First-principles data

When the gas-phase dissociative ionization e⁻ + HNsBu2 → CH3CH2CHNHCH(CH3)CH2CH3 + CH3⁺ + 2 e⁻ (parent molecule: di-sec-butylamine) is calculated with CCSD(T)//ωB97X-D3(BJ), the thermochemical onset at 0 K is 13.25 eV.
When the formation of CH3CHOH* and H* from CH3CH2OH* on the Ir(111) slab with Cp preadsorbed at a surface density of 1.9 nm⁻² (simulation cell of 1.61 nm² in the surface plane) is calculated with harmonic transition-state theory on rev-vdW-DF2 (remark: this method missed its lab check on clean surfaces' barriers; the layer has a lower arrangement that the search missed), the log₁₀ of the forward rate constant k_f (s⁻¹) at 200 °C is 6.8, the log₁₀ of the forward rate constant k_f (s⁻¹) at 300 °C is 7.8, the log₁₀ of the forward rate constant k_f (s⁻¹) at 400 °C is 8.6 and the 300 °C reverse rate constant per site at unit coverages, log10(k/s⁻¹) is 5.8.
When W solute at the Rh(111)∥BLG coincidence-lattice interface (a single solute atom per 0.81 nm², 13:16 in-plane cell ratio, misoriented by 13.9°, graphene strained -1.6%/-1.6%) is calculated with RPBE+D4 (remark: the same calculation in r2SCAN missed its lab check; an idealized interface, with no sites tried inside the graphene; its dispersion energy is unsure; its electronic state is unsure), the Rice-Wang strengthening energy per solute atom (negative if embrittling) with the solute on the graphene fracture surface is 9.45 eV.
We ran r2SCAN ΔSCF on r2SCAN+rVV10 geometries on an N atom (bonded to 2 C and Sn; N-C 1.44 Å, N-Sn 2.04 Å) of intact adsorbed Sn(NMe2)4 on clean β-Si3N4(0001) surface (θ = 0.67 nm⁻²) (remark: its lab check passed, but had no case like this; the surface is metastable, as it has a lower form) and found that its N 1s core ionization energy (relative to the vacuum level of the surface with no adsorbate, calibrated using one experimental peak) is 403.99 eV, its N 1s binding energy shift relative to the substrate peak is 1.35 eV, its N 1s CLS in the initial-state approximation, relative to the substrate peak is 1.01 eV and its screening component of the substrate-referenced nitrogen 1s binding-energy shift is 0.34 eV.